trigonal ordered HfS0.5Se1.5 (P-3m1, no. 164), P-3m1 configuration, 25% heteroatomic pairs by PET-MAD-S 1.6+D3(BJ) (machine-learned potential) -> arithmetic mean of the Voigt and Reuss shear moduli 23.00 GPa, Young's modulus E in the Hill approximation 56.45 GPa, frequency of the highest optical mode at Γ in the computed cell 301.2 cm^-1, total-energy difference E − E(ordered P3m1) 0.023 meV atom⁻¹, νH 0.227